- calcium nickel oxide (CaNi4O8) (space group R-3m, No. 166), -2.4% biaxial strain in the (0001) plane: DFT-PBE (remark: doubtful) average DOS within approximately ±0.4 eV of the Fermi level 0.515 states/eV per atom, DOS spin polarization near EF 45.03 %
- CoNiGeSi (space group Pm, No. 6): DFT-PBE average DOS within approximately ±0.4 eV of the Fermi level 0.359 states/eV per atom
- niobium ruthenium molybdenum carbide (NbRu4MoC6) (space group P-6m2, No. 187), +4.5% uniaxial strain along [0001]: revTPSS average DOS within approximately ±0.4 eV of the Fermi level 0.547 states/eV per atom
- Pu2C3-type La2C3, -0.5% uniaxial strain along [111]: DFT-PBE (remark: doubtful: the cells may differ in a second way, such as a distortion that only some of them made, so their differences needn't come from the stated change) average DOS within approximately ±0.4 eV of the Fermi level 0.612 states/eV per atom, E(ε) − E(0) -1.430 meV/atom, σ_uniaxial (tensile > 0) 0.178 GPa
- WTe2 (space group Pmn21), +1% uniaxial strain along [010]: PBE+D3(BJ) average DOS within approximately ±0.4 eV of the Fermi level 0.306 states/eV per atom, E(ε) − E(0) 1.153 meV/atom, σ_uniaxial (tensile > 0) 1.434 GPa
- In3Al3N5P (space group P3m1), on the lattice of Ga3Al3N5P: DFT (LDA) average DOS within approximately ±0.4 eV of the Fermi level 0.028 states/eV per atom
- manganese platinum germanide (MnPtGe) (space group P6_3/mmc, No. 194), spins ferromagnetic: DFT-PBEsol average DOS within approximately ±0.4 eV of the Fermi level 0.613 states/eV per atom, DOS spin polarization near EF -23.80 %, largest on-site spin moment 3.572 μ_B
- lead cadmium tin sulfide (Pb3CdSn2S6) (space group Cmmm, No. 65), +1.5% biaxial strain in the (100) plane, other dimensions held: DFT (r2SCAN) (remark: doubtful: the average over energy may be far from the value at the Fermi level itself, and can even change the other way) average DOS within approximately ±0.4 eV of the Fermi level 0.021 states/eV per atom
- NaMo6Se8 (space group R-3), +3% biaxial strain in the (10-10) plane, other dimensions held: DFT-PBEsol average DOS within approximately ±0.4 eV of the Fermi level 0.521 states/eV per atom, E(ε) − E(0) 12.40 meV/atom, average in-plane normal stress (+ tensile, − compressive) 3.215 GPa
- HgBa2Ca2Zn3O8 (space group P4/mmm), +1.6% uniaxial strain along [100], other dimensions held: DFT-PBEsol average DOS within approximately ±0.4 eV of the Fermi level 0.125 states/eV per atom, E(ε) − E(0) 1.533 meV/atom, σ_uniaxial (tensile > 0) 2.428 GPa
- hafnium zirconium titanium silicide (HfZr4Ti3Si8) (space group Pm, No. 6), -1.5% biaxial strain in the (001) plane: WC average DOS within approximately ±0.4 eV of the Fermi level 0.350 states/eV per atom
- hafnium niobium nitride (HfNb5N6) (space group C2/m, No. 12), +1.5% uniaxial strain along [100]: DFT-PBE average DOS within approximately ±0.4 eV of the Fermi level 0.372 states/eV per atom, E(ε) − E(0) 2.319 meV/atom, σ_uniaxial (tensile > 0) 4.431 GPa